When the gas-phase dissociative electron attachment e⁻ + SeH(OSiMe3) → SeH + OSiMe3⁻ is calculated with ωB97M-V//ωB97X-D3(BJ) (remark: not checked against measurements), the 0 K thermochemical limit for the reaction is -0.26 eV. We ran CCSD(T)//ωB97X-D3(BJ) on the gas-phase ion-pair formation e⁻ + SiCl2(NEt2) → SiCl2⁻ + NEt2⁺ (rearranged) + e⁻ (remark: not checked against measurements) and found that its 0 K thermochemical limit for the reaction is 6.24 eV. When the gas-phase dissociative ionization e⁻ + PtCpMe3 → PtMe3 + Cp⁺ + 2 e⁻ is calculated with PBE0-D3(BJ)//ωB97X-D3(BJ) (remark: not checked against measurements), the 0 K thermochemical limit for the reaction is 11.39 eV. When the gas-phase dissociative ionization e⁻ + Sb(NMe2)3 → Sb(NMe2)2 + NMe2⁺ (rearranged) + 2 e⁻ is calculated with CCSD(T)//ωB97X-D3(BJ) (remark: not checked against measurements), the 0 K thermochemical limit for the reaction is 8.17 eV. When the gas-phase ion-pair formation e⁻ + PtCl2(cod) → PtCl2⁻ + cod⁺ + e⁻ (cod: 1,5-cyclooctadiene) is calculated with r2SCAN-D4//ωB97X-D3(BJ) (remark: not checked against measurements), the 0 K thermochemical limit for the reaction is 8.39 eV. We ran B2GP-PLYP-D3(BJ)//ωB97X-D3(BJ) on e + Ru(PF3)5 → PF3 + Ru(PF3)4+ + 2e (dissociative ionization, gas phase) (remark: not checked against measurements) and found that its 0 K thermochemical limit for the reaction is 9.86 eV. When the gas-phase dissociative ionization e⁻ + Zr(NH2)(NMe2) → Zr(NH2) + NMe2⁺ (rearranged) + 2 e⁻ is calculated with r2SCAN-D4//ωB97X-D3(BJ) (remark: not checked against measurements; a ground state's spin is unsure), the 0 K thermochemical limit for the reaction is 9.77 eV. We ran B2GP-PLYP-D3(BJ)//ωB97X-D3(BJ) on the gas-phase dissociative ionization e⁻ + TePhCl → TePh + Cl⁺ + 2 e⁻ (remark: not checked against measurements) and found that its 0 K thermochemical limit for the reaction is 15.43 eV. When the gas-phase dissociative ionization e⁻ + Hf(NH2)(NMe2) → Hf(NH2) + NMe2⁺ (rearranged) + 2 e⁻ is calculated with r2SCAN-D4//ωB97X-D3(BJ) (remark: not checked against measurements), the 0 K thermochemical limit for the reaction is 9.66 eV. When the gas-phase ion-pair formation e⁻ + ScCl3(py) → ScCl3⁻ + pyridine⁺ + e⁻ (py: pyridine) is calculated with r2SCAN-D4//ωB97X-D3(BJ) (remark: not checked against measurements), the 0 K thermochemical limit for the reaction is 8.70 eV. We ran CCSD(T)//ωB97X-D3(BJ) on the gas-phase dissociative ionization e⁻ + WCl4(OH) → WCl4 + OH⁺ + 2 e⁻ (remark: not checked against measurements) and found that its 0 K thermochemical limit for the reaction is 16.46 eV. We ran r2SCAN-D4//ωB97X-D3(BJ) on the gas-phase dissociative electron attachment e⁻ + Sc(NH2)(NEtMe)2 → Sc(NEtMe)2⁻ + NH2 (remark: not checked against measurements) and found that its 0 K thermochemical limit for the reaction is 3.62 eV.